Simulation summary

* Pt2Mo-type VNi2 (Immm), (100) surface, 6.2 Å film: DFT (PBE) (remark: doubtful: it includes the strain energy of another functional's geometry) surface energy 2.84 J/m²